## Ga3As3H2, 2D form
r2SCAN results
remark: doubtful
electron affinity: 2.63 eV

## SnSe (stannous selenide), 2D form
PBE results
remark: doubtful
electron affinity: 3.96 eV

## BiSb5Te9, 2D form, uniaxial strain of -1% in the sheet plane, transverse to the shortest primitive vector
PBE results
electron affinity: 4.35 eV

## GeBiSbTe4, 2D form, under an in-plane biaxial strain of +3%
WC results
remark: doubtful
electron affinity: 4.74 eV

## HfSn2Se6, 2D form
optB88-vdW results
electron affinity: 6.22 eV

## Bi2Te2S, 2D form
PBE0@PBE results
electron affinity: 4.12 eV

## CdBr2 (cadmium dibromide), 2D form
HSE06 results
electron affinity: 3.85 eV

## SnGeSb4Te8, 2D form, under an in-plane biaxial strain of +4%
PBEsol results
electron affinity: 4.78 eV

## Cd3ZnI8, 2D form
LDA results
electron affinity: 4.09 eV

## SnZnSSe, 2D form, uniaxial strain of +2% in the sheet plane, transverse to the shortest primitive vector
HSE06 results
remark: doubtful
electron affinity: 4.52 eV

## BiNbS2Se2, 2D form
revPBE results
electron affinity: 5.11 eV

## SnO (tin(II) oxide), 2D form, uniaxial strain of +2.4% parallel to the shortest primitive vector
HSEsol results
electron affinity: 2.20 eV